DFT results

crystal, symmetry, case, method, density of states within about 0.4 eV of the Fermi level [states/eV per atom]
TiNb2Mo4, Cm, "neutral Nb-on-Ti antisite, 28-atom cell", DFT-PBEsol, 0.789